Simulation summary

Calculations on monoclinic GaNi8Si2 (C2/m) with r2SCAN yield a hyperbolic window width of 0.00 eV and an absorptive part ε_2 of the interband dielectric function averaged from 800 to 2500 nm of 38.
With r2SCAN, we obtain for tetragonal IrMnTi2 (P4/mmm) an absorptive part of the interband relative permittivity at 3 eV of 27 and an absorptive part of the interband relative permittivity at 5 eV of 13.